Computed values

CoAu2CuSn4 (space group #10), cadmium on the copper site (CdCu), 1 in 4 / DFT (PBEsol) / energy of substitution 0.85 eV
Sc6SiAs2Se3 (space group #12) / r2SCAN meta-GGA / unit-cell edge length a 16.92 Å / unit cell dimension b 3.859 Å / c 7.774 Å
RbHgTlCl6 (space group #149), neutral lithium interstitial (Li(i)), 27-atom cell, from the pure elements / MACE-MPA-0 (machine-learned potential) / defect formation energy -2.90 eV
(10-10)-oriented BaCu4As2 surface (space group #166), 6.0 Å film / DFT (PBEsol) / vacuum work function 3.32 eV